Computed values

tetragonal Sc₄PS₄ (space group I4/m) / r²SCAN / reflectivity (450 nm) 32 % / reflectivity (550 nm) 29 % / reflectivity (633 nm) 27 % / reflectivity (650 nm) 26 %
triclinic LAMOX (La₂Mo₂O₉) (space group P1) / r2SCAN shifted to the HSE06 gap / RI at 589 nm (vibration direction 48° from b) 2.14 / RI at 589 nm (vibration direction 42° from b) 2.16 / principal index of refraction at λ = 589 nm with vibration direction 30° from c 2.23
rhombohedral Mn₃Fe₃Si₂ (space group R3m) / r²SCAN / Fe–Fe nearest-neighbor distance 2.45 Å / nearest-neighbour Fe–Si distance 2.46 Å / nearest-neighbour Mn–Fe distance 2.46 Å / nearest-neighbour Mn–Si distance 2.47 Å
V4MoCr3 (space group Pmmm) / r²SCAN / lightness in the CIE L*a*b* color space 80 / a* value 0.00 / CIELAB yellow-blue coordinate b* -1 / C* 1
hexagonal ThMgZn₄ (space group P6/mmm) / r²SCAN / average QTAIM atomic volume of Th 25.3 Å3 / average QTAIM atomic volume of Mg 6.2 Å3 / average QTAIM atomic volume of Zn 20.6 Å3
monoclinic C₁₁H₁₄O₃S₂ (space group P2₁) / r2SCAN+rVV10 / sulfur 3p occupation number per atom 2.8 / occupied S 3p band center relative to the valence band maximum -4.06 eV
PdAg8Au3 (space group P2/m) / r²SCAN / stiffness matrix element C11 172 GPa / stiffness matrix element C12 98.7 GPa / stiffness matrix element C13 91.5 GPa / stiffness matrix element C22 178 GPa / stiffness matrix element C23 88.7 GPa / stiffness matrix element C33 183 GPa
Y6InAs2Se3 (space group C2/m) / r2SCAN+rVV10 / nearest-neighbour Y–As distance 2.85 Å / nearest-neighbour Y–Se distance 2.87 Å / nearest-neighbour Y–In distance 2.96 Å
monoclinic CuV₃O₈ (space group Cm) / r²SCAN / mean Bader charge on copper atoms 1.14 e / mean Bader charge on vanadium atoms 2.27 e / mean Bader charge on oxygen atoms -0.99 e
orthorhombic Fr₃CoF₇ (space group Pbam) / r2SCAN+U / net magnetization 0.09 μB per atom
K3Mn2Br5Cl2 (space group I4/mmm) / r2SCAN+U+rVV10 / nearest-neighbour Mn–Cl distance 2.44 Å / nearest-neighbour Mn–Br distance 2.66 Å / nearest-neighbour K–Cl distance 3.03 Å / nearest-neighbour K–Br distance 3.40 Å
orthorhombic La₃YNi₄ (space group Pmm2) / r²SCAN / formation energy -0.28 eV per atom
hexagonal AgVS₂ (space group P6̄m2) / r2SCAN shifted to the HSE06 gap / ordinary refractive index at 589 nm 3.00 / nc(589 nm) 3.04
Cu2ZrSn2S5 (space group C2/m) / r²SCAN / me*[010] 0.29 mₑ / effective electron mass at 14° to the a* axis 0.55 mₑ / effective mass of electrons at an angle of 14° to the crystallographic c axis 4.8 mₑ
orthorhombic RbCuPuS₃ (space group Cmcm) / r2SCAN+rVV10 / unsigned on-site spin magnetic moment (Pu, w/ SOC) 3.89 Bohr magnetons / total spin magnetic moment with spin-orbit coupling 3.86 μB per formula unit
AcCrSbO6 (space group Cc) / r2SCAN+U shifted to the HSE06 gap / direct optical absorption onset E_onset at 1 μm⁻¹ 2.87 eV / calculated optical absorption onset relative to Eg 0.05 eV / direct optical absorption onset E_onset at 10 μm⁻¹ 3.90 eV / absorption coefficient at 589 nm from direct transitions 0.00 per μm / maximum theoretical PV efficiency for a 0.5-micrometer-thick absorber (direct absorption only) 4.6 %
orthorhombic Ir₅Pd (space group Cmmm), 193Ir Mössbauer resonance / r²SCAN / mean IS (vs. metallic Ir) 0.05 mm/s
hexagonal ordered SnTa₀.₅Nb₀.₅Te₂ (space group P6̄m2) / r2SCAN+rVV10 / unscreened Drude plasma frequency ħω_p 3.43 eV / smallest principal Drude plasma energy ħω_p 1.65 eV / lowest bulk plasmon energy 17.51 eV / solar absorptance of an opaque sample 53 % / visible light transmittance of a 10 nm film 33 % / spectral width of the hyperbolic regime 0.05 eV
cubic MnPdAuIn (space group F4̄3m) / r²SCAN / bulk modulus K 127 GPa
Rb5Pu3O12 (space group P-62m) / r2SCAN+U / density of electronic states at εF 0.045 per eV per atom
Chevrel LiMo₆S₈ / r²SCAN / Drude plasma energy ħΩ_p 1.81 eV / r.m.s. Fermi speed 2.14 ×10⁵ m/s / ρ·λ 33.7 ×10⁻¹⁶ Ω m² / smallest principal plasma frequency 1.69 eV / maximum Drude plasma frequency 2.01 eV / ρ0λ along the best axis 28.0 ×10⁻¹⁶ Ω m²
CrPTe (space group P213) / r²SCAN / Curie temperature (Tc) 530 K / T_ord (mean field) 686 K / Curie–Weiss temperature 686 K / total magnon bandwidth W_mag 168 meV / spin stiffness D 382 meV Å² / micromagnetic exchange constant 7.5 pJ/m
tetragonal ScNbPd₁₄ (space group P4/mmm) / r²SCAN / average QTAIM atomic volume of Sc 9.5 Å3 / average QTAIM atomic volume of Nb 12.5 Å3 / average QTAIM atomic volume of Pd 15.8 Å3
CrRh4Pt (space group Pmmm) / r²SCAN / volume per atom 13.9 Å³/atom